Calculated properties

Crystal; Space group; Case; Theory; Remark; net spin moment [μB per atom]
CaMnSb₂; P4/nmm; (100) surface, 6.4 Å film; GGA-PBEsol; not the ground state; 0.57
Ti₅Co₆Zn; Immm; (001) surface, 18.6 Å film; GGA-PBEsol; -; 0.10
MnFeHfSi₂; I4̄m2; (100) surface, 7.4 Å film; HSE; -; 1.08
Y₃Fe₂B₂N₃; I4/mmm; -; HSE; -; 0.35
MoInO₄; P2₁/c; (001) surface, 3.6 Å film; TASK; -; 0.17
NiBi2F8; C2/m; sheet, 2 layers; rVV10; not the ground state; 0.18
vanadium(IV) selenide; P6̄m2; 2D sheet, 2 layers; r²SCAN+D3(BJ); -; 0.33
chromium(III) oxide chloride; Pmmn; -; HSE; -; 1.00
CrIr₄; I4/m; (001) surface, 5.7 Å film; r²SCAN+rVV10; -; 0.37
MnPdPtO6; P312; -; TASK; -; 0.33
Hf5Mn4Ru; P4/mmm; (110) surface, 8.9 Å film; r²SCAN; -; 1.00
sodium nickel dioxide; P2₁/c; (010) surface, 9.0 Å film; GGA-PBEsol; -; 0.25
Nb4CrN5; I4/m; (100) surface, 10.3 Å film; GGA-PBEsol; -; 0.15
manganese monoselenide; P6₃mc; (101̄0) surface, 14.3 Å film; GGA-PBEsol; "not the ground state; doubtful: the k-mesh, or the interpolation on it, may be too coarse"; 2.47
MoCo₂Al; Fm3̄m; (110) surface, 8.2 Å film; r²SCAN; -; 0.50
BaScIrO6; P312; (11-20) surface, 8.0 Å film; GGA-PBEsol; -; 0.08